Simulation summary

[HSE06 hybrid DFT] wurtzite AlN in P63mc, interstitial C, charge +1, spin 1/2, about Cs symmetry, nucleus: Al with 4 N at 1.84 to 1.91 Å, 1.91 Å from the atom with the most spin (remark: the isotropic part lacks core polarization): principal ²⁷Al hyperfine value (smallest in size) = -7.54 MHz, principal ²⁷Al hyperfine value (middle in size) = -9.81 MHz, principal ²⁷Al hyperfine value (largest in size) = -9.81 MHz